DFT results

2H-WS2 in P63/mmc
functional: DFT (LDA)
calculated electronic band gap: 0.84 eV
experimental value: band gap 1.35 eV (2H, single crystal, 300 K, indirect, optical absorption)

CrTiHfN$_3$ in I4mm
functional: DFT (r2SCAN)
calculated electronic band gap: 0.00 eV